* RhPdBi4 in No. 123: PBEsol (remark: without LO-TO splitting) highest zone-center phonon frequency 133 cm-1